First-principles data

Calculations on t-ZrO2(100) (d_slab = 7.2 Å) with DFT (PBE) yield an average distance from each atom to its closest neighbor of 2.022 angstrom, a film thickness measured between the outermost atomic centers of 5.698 angstrom and a separation of the closest pair of atoms of 2.005 angstrom. Calculations on the (11-20) surface of CdHgTe2 (R3m) (6.9 Å film) with DFT (PBEsol) yield an average distance from each atom to its closest neighbor of 2.773 angstrom, a film thickness measured between the outermost atomic centers of 5.010 angstrom and a separation of the closest pair of atoms of 2.758 angstrom. With DFT (PBEsol), we obtain for perovskite CaRuO3(100) (d_slab = 5.5 Å) an average distance from each atom to its closest neighbor of 1.987 angstrom, a film thickness measured between the outermost atomic centers of 4.932 angstrom and a separation of the closest pair of atoms of 1.865 angstrom. With DFT (PBEsol), we obtain for a sheet of Mo2WS3Se3 an average distance from each atom to its closest neighbor of 2.435 angstrom, a geometric thickness (center to center of the outermost atoms) of 3.229 angstrom, a lattice parameter a of 5.551 angstrom, an average distance between W and its 6 nearest neighbours of 2.457 angstrom and an average distance between Mo and its 6 nearest neighbours of 2.457 angstrom. With DFT (PBEsol), we obtain for a (11-20) film of NbB2 (roughly 9 Å in thickness, outermost Nb sites occupied by Ta) an average distance from each atom to its closest neighbor of 1.980 angstrom, a geometric thickness (center to center of the outermost atoms) of 7.739 angstrom and a nearest-neighbour distance from a substitution site to the rest of the slab of 2.360 angstrom. With DFT-LDA, we obtain for Ta2AsP(010) (Imm2) (d_slab = 5.0 Å) an average distance from each atom to its closest neighbor of 2.487 angstrom, a film thickness measured between the outermost atomic centers of 3.348 angstrom and a separation of the closest pair of atoms of 2.428 angstrom. Calculations on the (110) surface of B2 NiAl (Pm-3m) (8.0 Å film) with DFT-LDA yield an average distance from each atom to its closest neighbor of 2.406 angstrom, a film thickness measured between the outermost atomic centers of 6.174 angstrom and a separation of the closest pair of atoms of 2.360 angstrom. Calculations on the (010) surface of Hf3O8 (Cmmm) (11.2 Å film) with DFT (PBE) yield an average distance from each atom to its closest neighbor of 2.047 angstrom, a film thickness measured between the outermost atomic centers of 10.37 angstrom and a separation of the closest pair of atoms of 1.969 angstrom. With DFT (PBEsol), we obtain for D022 VPd3(100) (I4/mmm) (d_slab = 3.8 Å) an average distance from each atom to its closest neighbor of 2.511 angstrom, a film thickness measured between the outermost atomic centers of 2.488 angstrom and a separation of the closest pair of atoms of 2.478 angstrom. With DFT (PBE), we obtain for Pb5S4Te(11-20) (R-3m) (d_slab = 8.6 Å) an average distance from each atom to its closest neighbor of 2.790 angstrom, a film thickness measured between the outermost atomic centers of 7.293 angstrom and a separation of the closest pair of atoms of 2.750 angstrom. With DFT (PBEsol), we obtain for W3Mo2(110) (C2/m) (d_slab = 4.2 Å) an average distance from each atom to its closest neighbor of 2.469 angstrom, a film thickness measured between the outermost atomic centers of 2.932 angstrom and a separation of the closest pair of atoms of 2.430 angstrom. With DFT (PBE), we obtain for Cu2ScN2I(100) (I-4m2) (d_slab = 8.1 Å) an average distance from each atom to its closest neighbor of 2.136 angstrom, a film thickness measured between the outermost atomic centers of 7.428 angstrom and a separation of the closest pair of atoms of 1.853 angstrom.